Simulation summary

Formula; Symmetry; Case; Method; E_vac − EF [eV]
(111) CSc6Si2 surface; No. 225; 5.0 Å film; PBEsol; 3.73
(001) NOSc2 surface; No. 15; 4.4 Å film; HISS; 2.50
MnTa2W; -; (100)-cut slab, about 9 Å thick ({110} on the underlying cubic axes), with Re for the outermost Mn; HSE12s+SOC; 4.99
(101) Ag4Sc5Zn surface; No. 123; 13.2 Å film; SOGGA; 3.47
(001) Ge2IrPt surface; No. 11; 12.4 Å film; HSE06; 4.45
(110) CoInRhSc surface; No. 216; 8.8 Å film; MVS; 4.15
(100) Ba2Cu3O5 surface; No. 65; 5.9 Å film; PBEsol; 3.65
(11-20) As2CaLaPd2 surface; No. 164; 6.4 Å film; PBEsol; 4.09